Calculated properties

## ordered In0.2Ga0.8N [I-4, #82], compare: mixture
PBEsol against the same mixture relaxed again results
energy above the competing phase assemblage at the GGA-PBEsol level: 26 meV/atom

## BeGa2O4 [P21/m], compare: mixture
PBEsol against the same mixture relaxed again results
energy above the competing phase assemblage at the GGA-PBEsol level: 57 meV/atom

## In5Pb2Te2 [P4/nmm, #129], compare: mixture
PBEsol against the same mixture relaxed again results
energy above the competing phase assemblage at the GGA-PBEsol level: 35 meV/atom

## Ga3O4 [C2/m, #12], compare: mixture
PBEsol against the same mixture results
energy above the competing phase assemblage at the GGA-PBEsol level: 11 meV/atom